Calculated properties

Al5P4As [R3m], neutral P vacancy (site 1 of 4), 30-atom cell, from the pure elements
functional: r2SCAN+D3(BJ)
remark: doubtful: it includes the strain energy of another functional's geometry
formation enthalpy: 4.94 eV

Mo₃ReS₇Te [P3m1], neutral sulfur vacancy (V_S) (site 6 of 7), supercell size: 36 atoms, reference: pure elements
functional: MACE-MPA-0 (machine-learned potential)
remark: doubtful: it includes the strain energy of another functional's geometry
formation enthalpy: 2.39 eV

ordered Hf₀.₅Ti₀.₅Si₂ [Amm2], neutral hafnium vacancy (V_Hf), supercell size: 30 atoms, reference: pure elements
functional: PBEsol
formation enthalpy: 3.20 eV

In2GeSiO7 [Cm], neutral O vacancy (site 4 of 5), 33-atom cell, from the pure elements
functional: RPBE
remark: doubtful: it includes the strain energy of another functional's geometry
formation enthalpy: 4.54 eV

Ge₄N₄OS [Cm], neutral nitrogen vacancy (V_N) (site 2 of 2), supercell size: 30 atoms, reference: pure elements
functional: LDA
formation enthalpy: 3.07 eV

zincblende GaSb [F4̄3m], neutral antimony interstitial (Sbᵢ), antimony-rich, 32 atoms/cell
functional: PBE+D3
remark: doubtful: it includes the strain energy of another functional's geometry
formation enthalpy: 3.14 eV

Al₃NPSb [Cm], neutral phosphorus interstitial (Pᵢ), supercell size: 36 atoms, reference: pure elements
functional: r2SCAN
formation enthalpy: 1.36 eV

Pb₂AlNbO₆ [Pm], neutral interstitial hydrogen atom (Hᵢ), supercell size: 30 atoms, reference: pure elements
functional: rev-vdW-DF2
remark: doubtful: it includes the strain energy of another functional's geometry
formation enthalpy: 1.32 eV

GeSb2Se4 [R-3m], neutral Ge-on-Se antisite (next to 3 Ge and 3 Se), 28-atom cell, from the pure elements
functional: r2SCAN
remark: doubtful: it includes the strain energy of another functional's geometry
formation enthalpy: -0.11 eV

Li₂ZrRh₄Bi [R3̄m], neutral lithium antisite on the zirconium site (Li_Zr), supercell size: 32 atoms, reference: pure elements
functional: PBEsol
remark: doubtful: it includes the strain energy of another functional's geometry
formation enthalpy: 3.07 eV

ordered W₀.₅Mo₀.₅Te₂ [P6̄m2], neutral molybdenum antisite on the tungsten site (Mo_W), referenced to the elemental phases, 24 atoms per supercell, biaxial ε_∥ = -1.5% in (0001)
functional: PBE
remark: doubtful: it includes the strain energy of another functional's geometry
formation enthalpy: -0.63 eV

SnGe3Se2Te2 [P1], neutral F interstitial, 32-atom cell, from the pure elements
functional: r2SCAN
remark: doubtful: it includes the strain energy of another functional's geometry
formation enthalpy: -2.20 eV

Zr₂NbMoC₄ [C2/m], neutral carbon vacancy (V_C) (next to 2 Mo, 1 Nb and 3 Zr), supercell size: 32 atoms, reference: pure elements
functional: PET-OMat-S (machine-learned potential)
formation enthalpy: 0.13 eV

monoclinic ZrO₂ [P2₁/c], neutral oxygen vacancy (V_O) (3-fold site), oxygen-rich, 24 atoms/cell
functional: SevenNet-l3i5 (machine-learned potential)
formation enthalpy: 6.36 eV

Sr2ZrSnO6 [I4/m], neutral Zr vacancy, 40-atom cell, from the pure elements
functional: PBE
formation enthalpy: 16.24 eV

LiRuZn2 [Fm-3m], neutral Ru-on-Li antisite, 32-atom cell, from the pure elements
functional: PBEsol
remark: doubtful: it includes the strain energy of another functional's geometry
formation enthalpy: 0.80 eV

Ga5P2As3 [I-4m2], neutral Ga vacancy (next to 4 P), 30-atom cell, from the pure elements
functional: vdW-DF2
remark: doubtful: it includes the strain energy of another functional's geometry
formation enthalpy: 3.36 eV

SrSnP [P4/nmm], neutral Sr vacancy, 24-atom cell, from the pure elements
functional: r2SCAN
formation enthalpy: 4.64 eV

B4 ZnO, neutral zinc interstitial (Znᵢ), zinc-rich, 36 atoms/cell
functional: PBE
remark: doubtful: it includes the strain energy of another functional's geometry
formation enthalpy: 3.96 eV

ordered Sn₀.₂₅Si₀.₇₅ [P4̄m2], neutral silicon vacancy (V_Si) (next to 4 Si), silicon-rich, 32 atoms/cell
functional: PBE
remark: doubtful
formation enthalpy: 3.19 eV

Ta₂Nb₄C₃ [C2/m], neutral tantalum antisite on the niobium site (Ta_Nb) (site 1 of 2), supercell size: 27 atoms, reference: pure elements
functional: r2SCAN
remark: doubtful: it includes the strain energy of another functional's geometry
formation enthalpy: -0.26 eV

ordered W₀.₂₅Mo₀.₇₅SSe [P3m1], neutral selenium vacancy (V_Se) (site 3 of 4), supercell size: 36 atoms, reference: pure elements
functional: PBE+D3(BJ)
formation enthalpy: 2.88 eV

L21 NbRu₂Al, neutral niobium vacancy (V_Nb), supercell size: 32 atoms, reference: pure elements
functional: PBEsol
remark: doubtful: it includes the strain energy of another functional's geometry
formation enthalpy: 4.84 eV

graphite (C) [P6₃/mmc], neutral interstitial oxygen atom (Oᵢ), supercell size: 48 atoms, reference: pure elements
functional: rVV10
formation enthalpy: 1.61 eV

TiNbB₄ [P6/mmm], neutral titanium vacancy (V_Ti), supercell size: 24 atoms, reference: pure elements
functional: r2SCAN
formation enthalpy: 3.95 eV

ordered Hg₀.₅Zn₀.₅S [R3m], neutral mercury vacancy (V_Hg), supercell size: 28 atoms, reference: pure elements
functional: SevenNet-l3i5 (machine-learned potential)
formation enthalpy: 1.59 eV

Ga₂Te₅ [I4/m], neutral gallium vacancy (V_Ga), tellurium-rich, 28 atoms/cell
functional: PBE+D3
remark: doubtful: it includes the strain energy of another functional's geometry
formation enthalpy: 2.16 eV

Pb2SSe [R-3m], neutral Li interstitial, 28-atom cell, from the pure elements
functional: PET-OMat-S (machine-learned potential)
formation enthalpy: -0.61 eV

Ga₃PSb₂ [P3m1], neutral phosphorus antisite on the gallium site (P_Ga) (site 1 of 6), supercell size: 36 atoms, reference: pure elements
functional: r2SCAN
remark: doubtful: it includes the strain energy of another functional's geometry
formation enthalpy: 1.89 eV

PdPtGe [P1], neutral platinum antisite on the palladium site (Pt_Pd) (site 3 of 3), supercell size: 27 atoms, reference: pure elements
functional: r2SCAN
formation enthalpy: 0.15 eV

spinel CoGa₂O₄, neutral gallium vacancy (V_Ga), supercell size: 28 atoms, reference: pure elements
functional: r2SCAN
remark: doubtful: it includes the strain energy of another functional's geometry
formation enthalpy: 6.44 eV

Bi3SbTe6, neutral Te-on-Bi antisite (site 1 of 3) in a sheet, 20-atom cell, from the pure elements
functional: PBE
remark: doubtful: it includes the strain energy of another functional's geometry
formation enthalpy: 1.22 eV